gallium nitride (GaN), substitutional Sb on the N site (SbN), charge +2, spin 1, about C1 symmetry, nucleus: Ga with 3 N at 1.91 Å and 1 Sb at 2.55 Å, 2.55 Å from the atom with the most spin
functional: PBEsol on HSE06 geometries
remark: the ground state is unsure
e²qQ/h for ⁶⁹Ga: 53.4 MHz
site spin magnetisation (Voronoi-cell integration): 0.070 electrons

beta-gallium oxide in C2/m, no. 12, Ge-vacancy pair (GeGa–VGa), charge 0, spin 1, on the Ga site with 4 O at a mean 1.84 Å and the Ga site with 4 O at a mean 1.84 Å, about C2h symmetry, nucleus: Ga with 6 O at 1.92 to 2.11 Å, 3.47 Å from the atom with the most spin, mean of 2 alike
functional: PBEsol on HSE06 geometries
e²qQ/h for ⁶⁹Ga: 12.6 MHz
site spin magnetisation (Voronoi-cell integration): -0.001 electrons

IGZO (InGaZnO4) in P2/m, no. 10, W-vacancy pair (WIn–VIn), Ga and Zn ordered in rows, charge +1, spin 1/2, on the In site with 6 O at a mean 2.19 Å and the In site with 6 O at a mean 2.19 Å, about C1 symmetry, nucleus: Ga with 5 O at 1.87 to 2.16 Å, 4.78 Å from the atom with the most spin
functional: r2SCAN on HSE06 geometries
e²qQ/h for ⁶⁹Ga: 7.44 MHz
site spin magnetisation (Voronoi-cell integration): 0.000 electrons